gaseous InMe(tBu)⁻, singlet, anion of: (tert-butyl)(methyl)indium | ωB97X-D3(BJ) | shortest center-to-ligand In-C distance: 2.289 Å | longest In–C distance from the central atom to a ligand: 2.325 Å | C–In–C valence angle: 95 degrees
gaseous InMe2(O2CH)⁻, doublet, rearranged, anion of: (formato)dimethylindium | ωB97X-D3(BJ) | minimum In-C distance: 2.203 Å | minimum In-O distance: 2.211 Å
gaseous InMe3(NH3)⁻, doublet, in loosely held pieces, anion of: amminetrimethylindium | ωB97X-D3(BJ) (remark: the ion is at best metastable) | minimum In-C distance: 2.233 Å | r(In-N): 4.238 Å
gaseous [InEt3]2 | PBE0-D3(BJ) | closest In-C separation between the central atom and its ligands: 2.179 Å | largest In-C separation between central In and a ligand C: 2.240 Å | q(In) of the central atom, IAO: 0.85 e | QTAIM atomic charge q(In) at the central atom: 1.19 e | distance between the two central atoms: 3.087 Å
gaseous InMe2(iBu)⁻, doublet, anion of: isobutyldimethylindium | ωB97X-D3(BJ) | shortest center-to-ligand In-C distance: 2.229 Å | longest In–C distance from the central atom to a ligand: 2.237 Å | smallest ∠(C–In–C): 107 degrees | largest carbon–indium–carbon bond angle: 110 degrees
gaseous [InEt]2 | PBE0-D3(BJ) | closest In-C separation between the central atom and its ligands: 2.223 Å | largest In-C separation between central In and a ligand C: 2.727 Å | q(In) of the central atom, IAO: 0.20 e | QTAIM atomic charge q(In) at the central atom: 0.41 e | distance between the two central atoms: 2.970 Å
gaseous InMe2(Me-amd)⁻, doublet, rearranged, anion of: (N,N'-dimethylacetamidinato)dimethylindium | ωB97X-D3(BJ) (remark: the ion is at best metastable) | minimum In-C distance: 2.215 Å | minimum In-N distance: 2.205 Å
gaseous In(C5Me5)Me2⁺, doublet, cation of: dimethyl(pentamethylcyclopentadienyl)indium | ωB97X-D3(BJ) | shortest center-to-ligand In-C distance: 2.107 Å | longest In–C distance from the central atom to a ligand: 2.968 Å | C–In–C valence angle: 146 degrees | smallest C-In-C5Me5 angle: 98 degrees | largest C-In-C5Me5 angle: 116 degrees